Task: estimate the RPBE result for Mo diffusion along the coincidence interface of Ru(0001) with Ta-terminated WC-type TaN(0001) (matched at 16:13 surface cells, rotated by 13.9°, TaN strained by 2.2% and 2.2%) (remark: the same calculation in r2SCAN missed its lab check; an idealized interface; metastable, as the host can rebuild around the defect).
Answer: migration barrier of the pair of substitutional Mo and a vacancy on Ru sites (along [2-1-10]) 2.59 eV and migration barrier of the pair of substitutional Mo and a vacancy on Ru sites (along [01-10]) 2.59 eV